Simulation summary

- NiCo$_2$Ir (R$\bar{3}$m, no. 166): PBE (remark: not the ground state) E$_f$ 0.08 eV per atom
- Ge$_3$SnO$_8$ (C2/m, no. 12): r2SCAN E$_f$ -1.84 eV per atom
- zinc germanium nitride (ZnGeN$_2$) (P$\bar{6}$m2, no. 187): LDA E$_f$ 0.41 eV per atom
- TaNb$_2$VO$_8$ (Cmm2, no. 35): PBEsol E$_f$ -2.66 eV per atom
- Hf$_4$S$_2$Se$_3$Te$_3$ (P3m1, no. 156): r²SCAN+rVV10 (remark: doubtful: it includes the strain energy of another functional's geometry) E$_f$ -1.40 eV per atom
- VTiGe$_2$Si$_2$ (F222, no. 22): PET-OMAD-S (machine-learned potential) E$_f$ -0.48 eV per atom
- TaWSi$_4$ (Cmmm, no. 65): PBEsol (remark: doubtful: it includes the strain energy of another functional's geometry) E$_f$ -0.47 eV per atom
- Sn$_3$Si$_3$C$_4$Ge$_2$ (P3m1, no. 156): rev-vdW-DF2 E$_f$ 0.48 eV per atom
- Nb$_2$ZrCN$_2$ (P3m1, no. 156): PET-OMAD-S (machine-learned potential) E$_f$ -1.21 eV per atom
- WTi$_3$Ge$_8$ (Amm2, no. 38): LDA (remark: doubtful: it includes the strain energy of another functional's geometry) E$_f$ -0.17 eV per atom
- AlLa$_3$ (Pm$\bar{3}$m, no. 221): r2SCAN E$_f$ -0.22 eV per atom
- HfNbWC3 (P3m1): MACE-MPA-0 (machine-learned potential) E$_f$ -0.51 eV per atom
- Ga$_2$Al$_3$YN$_6$ (P3m1, no. 156): PET-MAD-S 1.6 (machine-learned potential) E$_f$ -1.00 eV per atom
- InSc$_2$La$_3$N$_6$ (P3m1, no. 156): PET-OMat-S+D3(BJ) (machine-learned potential) E$_f$ -1.30 eV per atom
- yttrium orthoaluminate (YAlO$_3$) (R$\bar{3}$c, no. 167): r2SCAN (remark: doubtful: it includes the strain energy of another functional's geometry) E$_f$ -3.68 eV per atom; vs lab value: YAlO3 (perovskite, Pnma): formation enthalpy = -1813.4 kJ/mol (298 K)
- GaAlAg$_2$S$_4$ (I$\bar{4}$, no. 82): PET-OMAD-S+D3(BJ) (machine-learned potential) E$_f$ -0.68 eV per atom
- Nb$_2$EuK$_2$O$_7$ (I4/mmm, no. 139): PBE+U E$_f$ -2.96 eV per atom
- GaY$_3$O$_6$ (R3, no. 146): MACE-MPA-0+D3(BJ) (machine-learned potential) E$_f$ -3.28 eV per atom
- Sb$_2$FeGaO$_6$ (R3, no. 146): WC (remark: doubtful: it includes the strain energy of another functional's geometry) E$_f$ -1.36 eV per atom
- half-Heusler FeTiSb: MACE-MPA-0 (machine-learned potential) E$_f$ -0.40 eV per atom
- Zr$_2$GeSiO$_8$ (Pm, no. 6): PBE (remark: doubtful: it includes the strain energy of another functional's geometry) E$_f$ -2.69 eV per atom
- Sn$_3$Zr$_3$N$_8$ (R3, no. 146): LDA (remark: doubtful: it includes the strain energy of another functional's geometry) E$_f$ -0.96 eV per atom
- HfTaN2 (P-6m2): LAK E$_f$ -1.31 eV per atom
- WVCN (Pmm2, no. 25): PBE E$_f$ -0.52 eV per atom
- ZnMn$_2$CdTe$_4$ (Cm, no. 8): PBEsol E$_f$ -0.13 eV per atom
- Pb2ZnSe2Te (Immm): PBE E$_f$ -0.38 eV per atom
- AgSbO$_2$ (C2/m, no. 12): SevenNet-0 (machine-learned potential) E$_f$ -0.86 eV per atom
- Bi$_2$Ba$_2$O$_5$ (P2$_1$/c, no. 14): PBEsol E$_f$ -2.00 eV per atom
- Hf$_2$SrBaO$_6$ (P4/nbm, no. 125): MACE-MPA-0 (machine-learned potential) E$_f$ -3.53 eV per atom
- GeSb2Se2Te2 (R-3m): PBE+D3(BJ) (remark: doubtful: it includes the strain energy of another functional's geometry) E$_f$ -0.02 eV per atom
- stannite CdCu$_2$SiTe$_4$ (I$\bar{4}$2m, no. 121): PBEsol E$_f$ -0.14 eV per atom
- Si$_3$C$_2$ (Imm2, no. 44): LDA (remark: doubtful: it includes the strain energy of another functional's geometry) E$_f$ 0.43 eV per atom